Computed values

[r²SCAN] Ti3Nb3Ge2 [R32]: calculated bandgap energy = 0.00 eV
[r²SCAN] CoNbAs2 [Pnma, No. 62]: calculated bandgap energy = 0.00 eV
[HSE06] RhPtLiO4 [Imma, No. 74]: calculated bandgap energy = 2.82 eV
[HSE06] Ti2O3 [P-1]: calculated bandgap energy = 1.69 eV; vs experiment: Ti2O3 (corundum): band gap = 0.1 eV (approximate, low-temperature semiconducting phase)
[HSE06] V3SeI7 [P1, No. 1]: calculated bandgap energy = 1.35 eV
[HSE06] Sc2TeS2 [Immm, No. 71]: calculated bandgap energy = 1.52 eV
[r²SCAN] Ir3Ni2Sr [P6/mmm, No. 191]: calculated bandgap energy = 0.00 eV
[HSE06] TlCaTiBr6 [C2/c]: calculated bandgap energy = 2.49 eV